DFT results

Within rev-vdW-DF2, NbSe3TeTi (P3m1) ((0001) biaxial strain, ε = +1.5%) is found to have a density of states within about 0.2 eV of the Fermi level of 0.965 states/eV per atom, an energy relative to the unstrained cell of 4.506 meV/atom and a mean in-plane stress, positive in tension of 2.150 GPa.